Simulation summary

According to HSE, O-site S (site 1 of 2) in hexagonal barium titanate (substituted fraction x = 1/18) has a substitution energy of 3.5 eV. At the GGA-PBEsol level, Ti substituting for Hf in C14 HfFe2 (space group P63/mmc) (1 in 12) (remark: doubtful) shows a near-Fermi-level density of states (DOS, window half-width ≈ 0.4 eV) of 1.002 states/eV per atom, a spin polarization around the Fermi energy of -9.50 %, a total magnetic moment per cell of 32.51 μB and a largest atomic spin magnetic moment of 1.651 μB. According to HSEsol+SOC, the (110) surface of CaY2Se4 (space group Imma) (14.5 Å film) has an electron affinity (EA) of 3.5 eV. According to HISS+SOC, the (100) surface of ZrPd2Cu (space group Pmmn) (4.6 Å film) (remark: doubtful: it includes the strain energy of another functional's geometry) has a specific surface energy of 1.5 J/m². At the GGA-PBEsol level, a (11-20)-oriented rhombohedral CdZn3Se2Te2 surface (space group R3m) (4.2 Å thick film) shows a calculated direct band gap of 2.229 eV. At the HSE level, a neutral Ge-on-Si antisite (site 2 of 10) in Sn3GeSi10 (space group Cm) (42-atom cell) (remark: doubtful: the average over energy may be far from the value at the Fermi level itself, and can even change the other way) shows a near-Fermi-level density of states (DOS, window half-width ≈ 0.4 eV) of 0.049 states/eV per atom. At the r²SCAN level, a (001)-oriented tetragonal Cs5HBr4 surface (space group I4/mmm) (17.6 Å thick film) shows a specific surface energy of 0.1 J/m². At the LDA level, a neutral Al monovacancy (site 3 of 4) in trigonal NbMoCoAl9 (space group P312) (36-atom supercell, referenced to the pure elements) (remark: doubtful: it includes the strain energy of another functional's geometry) shows an E_form of 1.7 eV.